La$_3$VN$_5$ [I4/mcm] | hybrid DFT (HSE06) | calculated band gap 0.00 eV
K$_2$ZnCr$_2$O$_8$·2H$_2$O [C2/c] | r²SCAN shifted to the HSE06 gap | refractive index at 589 nm (at 44° from c) 1.89 | refractive index at 589 nm (along b) 1.97 | refractive index at 589 nm (at 17° from a) 1.98
Y$_3$As$_2$Te [P$\bar{3}$m1] | r²SCAN+rVV10 | colour CIELAB (L*) 59 | colour CIELAB (a*) 2 | colour CIELAB (b*) -8 | colour CIELAB (C*) 9
molybdenum trifluoride (MoF$_3$) [Pm$\bar{3}$m] | r²SCAN+U | calculated least direct gap 4.18 eV